Simulation summary

wurtzite zinc monoxide, V_Zn, in the q = -2 charge state
functional: DFT (PBEsol)
remark: a lower structure may have been missed; this charge state may not be the stable one
distance from the vacant site to O (the 3 nearest O): 2.11 Å
distance from the vacant site to O (the 4th nearest O): 2.26 Å

rutile tin(IV) oxide in P4_2/mnm, V_Sn, in the q = -4 charge state
functional: DFT (PBEsol)
remark: a lower structure may have been missed; this charge state may not be the stable one
distance from the vacant site to O (the 2 nearest O): 2.11 Å
distance from the vacant site to O (the 3rd to 6th nearest O): 2.23 Å

argutite (germanium oxide), V_Ge, in the q = -4 charge state
functional: DFT (r2SCAN)
remark: a lower structure may have been missed; this charge state may not be the stable one
distance from the vacant site to O (the 6 nearest O): 1.99 Å

IGZO in R3m, V_Ga, ordered host, defect in charge state -3
functional: hybrid DFT (HSE06)
remark: its small supercell probably lowers the symmetry; a lower structure may have been missed; this charge state may not be the stable one
distance from the vacant site to O (the 3 nearest O): 2.09 Å
distance from the vacant site to O (the 4th nearest O): 2.10 Å
distance from the vacant site to O (the 5th nearest O): 2.69 Å